Calculated properties

Formula, Case, Theory, Remark, Result
attack of aqueous HF2⁻ on the SiGe cluster model Si(GeH3)2(OH)-SiH3 with cleavage of the Si–Si bond, "3 further explicit waters, etchant at 1 mol/L, associative path", r2SCAN-D4/SMD//B3LYP-D4, this method missed its lab check; the change with temperature is unreliable, "log10 of the Eyring rate per bond in s⁻¹ (80 °C, 1 mol/L of etchant) 0.1"
aqueous cleavage of the Si-B bond of Si(OH)3-BH3⁻ (a cluster model of boron-doped silicon) by HF2⁻, "3 further explicit waters, etchant at 1 mol/L, direct path with no adduct", DLPNO-CCSD(T)/CBS//B3LYP-D4 plus ωB97M-V/SMD solvation, this method missed its lab check; the change with temperature is unreliable; continuum solvation is poor at so high a charge, "log10 of the Eyring rate per bond in s⁻¹ (80 °C, 1 mol/L of etchant) -5.2"
aqueous-phase hydrolysis by H2O of the Si–O bond of the SiO_xN_y model cluster Si(NH2)2(OH)-OSiH3, "3 further explicit waters, in pure water, associative path", r2SCAN-D4/SMD//B3LYP-D4, "this method missed its lab check; the change with temperature is unreliable; probably overstates the barrier, as another protonated group would leave first", "log10 of the Eyring rate per bond in s⁻¹ (80 °C, in pure water) 2.9; log10 of the Eyring rate per bond in s⁻¹ (160 °C, in pure water) 4.4"
HF-assisted hydrolysis of the Si–O bond in the SiO2 cluster model Si(OH)3-OSiH3 in aqueous solution, "3 further explicit waters, etchant at 1 mol/L, associative path", PBE0-D3(BJ)/SMD//B3LYP-D4, this method missed its lab check; the change with temperature is unreliable, "log10 of the Eyring rate per bond in s⁻¹ (80 °C, 1 mol/L of etchant) -1.5"
the aqueous cleavage of the Si-Cl bond of SiH3-Cl by HF2⁻, "3 further explicit waters, etchant at 1 mol/L, associative path", PBE0-D3(BJ)/SMD//B3LYP-D4, "this method missed its lab check; the change with temperature is unreliable; rough, as its top isn't a saddle", "log10 of the Eyring rate per bond in s⁻¹ (80 °C, 1 mol/L of etchant) 8.0"
Si–O bond rupture on acid hydrolysis of Si(OH)3-OH with H3O⁺ in aqueous medium, "3 further explicit waters, etchant at 1 mol/L, associative path", ωB97M-V/C-PCM//B3LYP-D4, "this method missed its lab check; the change with temperature is unreliable; probably too high, as the hydronium must stay beside the bond", "log10 of the Eyring rate per bond in s⁻¹ (80 °C, 1 mol/L of etchant) 1.7; log10 of the Eyring rate per bond in s⁻¹ (160 °C, 1 mol/L of etchant) 2.0"
aqueous-phase Y–O bond breaking by the OH⁻ anion in yttrium silicate modeled by the Y(OH)2(H2O)-OSi(OH)3 cluster, "3 further explicit waters, etchant at 1 mol/L, hydrolysis", LC-ωPBE-D3(BJ)/SMD//B3LYP-D4, "this method missed its lab check; the change with temperature is unreliable; the metal has fewer neighbors than in many solids, so may react far more easily than its film; the metal may hold too few waters; ωB97M-V's barriers on metals are below measured ones; forms with a further bridge, which can be much lower, were left out", "log10 of the Eyring rate per bond in s⁻¹ (80 °C, 1 mol/L of etchant) 7.8"
H3PO4-induced scission of the Ge–O linkage of Ge(OH)3-OH in the aqueous phase, "3 further explicit waters, etchant at 1 mol/L, associative path", r2SCAN-D4/SMD//B3LYP-D4, this method missed its lab check; the change with temperature is unreliable, "log10 of the Eyring rate per bond in s⁻¹ (80 °C, 1 mol/L of etchant) 7.7; log10 of the Eyring rate per bond in s⁻¹ (160 °C, 1 mol/L of etchant) 6.6"
neutral aqueous hydrolysis of SiH2F–GeH3 (a cluster mimicking SiGe) at the Si–Ge bond, "3 further explicit waters, in pure water, associative path", PBE0-D3(BJ)/SMD//B3LYP-D4, this method missed its lab check; the change with temperature is unreliable; ωB97M-V's barriers for Ge and SiGe are far above those from measured etch rates, "log10 of the Eyring rate per bond in s⁻¹ (80 °C, in pure water) 1.3; log10 of the Eyring rate per bond in s⁻¹ (160 °C, in pure water) 2.1"
oxidation of the Ge–Sn bond in the GeSn cluster model GeH2(OH)-SnH3 by HO2⁻ in water, "3 further explicit waters, etchant at 1 mol/L, one-step oxidation", PBE0-D3(BJ)/SMD//B3LYP-D4, this method missed its lab check; the change with temperature is unreliable, "log10 of the Eyring rate per bond in s⁻¹ (80 °C, 1 mol/L of etchant) 3.3"
Si–H bond rupture in aqueous medium with F⁻ as the etching species (SiGe represented by the cluster SiH(GeH3)2–H), "3 further explicit waters, etchant at 1 mol/L, associative path", LC-ωPBE-D3(BJ)/SMD//B3LYP-D4, this method missed its lab check; the change with temperature is unreliable, "log10 of the Eyring rate per bond in s⁻¹ (80 °C, 1 mol/L of etchant) -7.5"
the aqueous cleavage of the Si-N bond of Si(NH2)2F-NHSiH3 (a cluster model of silicon nitride) by water, "no further explicit waters, etchant at 1 mol/L, associative path", PBE0-D3(BJ)/SMD//B3LYP-D4, "this method missed its lab check; the change with temperature is unreliable; probably overstates the barrier, as another protonated group would leave first; ωB97M-V's Si-N barriers are far below those from measured etch rates", "log10 of the Eyring rate per bond in s⁻¹ (80 °C, in pure water) -2.9; log10 of the Eyring rate per bond in s⁻¹ (160 °C, in pure water) 0.0"
reaction of the F⁻ ion with Si(SiH3)(OH)2-H (a cluster model of Si) in water that breaks the Si-H bond, "3 further explicit waters, etchant at 1 mol/L, associative path", DLPNO-CCSD(T)/CBS//B3LYP-D4 plus ωB97M-V/SMD solvation, this method missed its lab check; the change with temperature is unreliable, "log10 of the Eyring rate per bond in s⁻¹ (80 °C, 1 mol/L of etchant) -0.5"
the aqueous cleavage of the Si-C bond of Si(OH)3-CH2SiH3 (a cluster model of SiC or SiCO) by HF2⁻, "3 further explicit waters, etchant at 1 mol/L, associative path", r2SCAN-D4/SMD//B3LYP-D4, this method missed its lab check; the change with temperature is unreliable, "log10 of the Eyring rate per bond in s⁻¹ (80 °C, 1 mol/L of etchant) -7.8"
"aqueous cleavage of the Si-O bond of Si-OH at a corner of the cage Si4O6, whose other corners bear H (a cluster model of SiO2) by H3PO4", "3 further explicit waters, etchant at 1 mol/L, associative path", PBE0-D3(BJ)/SMD//B3LYP-D4, this method missed its lab check; the change with temperature is unreliable, "log10 of the Eyring rate per bond in s⁻¹ (80 °C, 1 mol/L of etchant) 3.7; log10 of the Eyring rate per bond in s⁻¹ (160 °C, 1 mol/L of etchant) 3.4"
wet-etch step in which aqueous OH⁻ breaks the Si-O bond of the SiO2 cluster model Si(OH)3-OSi(OH)F2, "3 further explicit waters, etchant at 1 mol/L, associative path", r2SCAN-D4/SMD//B3LYP-D4, this method missed its lab check; the change with temperature is unreliable, "log10 of the Eyring rate per bond in s⁻¹ (80 °C, 1 mol/L of etchant) 3.2"